{"compound": "rhombohedral Al3In2P3Sb2", "space_group": "R3m", "method": "DFT-LDA", "calculated ε(lowest unoccupied) − ε(highest occupied) [eV]": 0.000}
{"compound": "tetragonal CuIrRu", "space_group": "P4/nmm", "system": "(001) slab, 10.8 Å thin film", "method": "MACE-MPA-0 (machine-learned potential)", "γ_surf [J m⁻²]": 2.74}
{"compound": "tetragonal In8RhSc2", "space_group": "P4/mmm", "system": "neutral missing In atom (site 2 of 3), 33-atom simulation cell, with respect to the elemental phases", "method": "rev-vdW-DF2", "remark": "doubtful: it includes the strain energy of another functional's geometry", "E_f [eV]": 0.69}
{"compound": "MnFeAl2", "system": "(110) film, about 8 Å thick, with In for the outermost Al", "method": "DFT (PBEsol)", "average nearest-neighbor distance ⟨dNN⟩ [Å]": 2.543, "thickness d from the bottommost to the topmost atom [Å]": 7.606, "shortest interatomic distance between a substituted site and the remainder of the film [Å]": 2.663}